Simulation summary

Crystal & System & Functional & Calculated band gap [eV] \\
\hline
WMoTe4 & sheet, +6% uniaxial strain along a shortest lattice vector & GLLB-SC & 1.18 \\